## cadmium monochloride (Cmc2_1, orthorhombic)
r²SCAN+rVV10 results
crystal density: 4.54 g/cm^3
E_coh: 2.32 eV atom⁻¹